DFT results

Compound & Case & Theory & Remark & Impurity segregation energy with respect to a substitutional lattice site in bulk Al$_{3}$Sc (negative if bound) [eV] \\
\hline
Al-site W at the [001] symmetric tilt Σ5 (210) boundary in the L1₂ intermetallic Al$_{3}$Sc & solute on the most highly compressed Al site, 1.12 nm² of boundary per solute atom & r²SCAN & not checked against measurements & -0.49 \\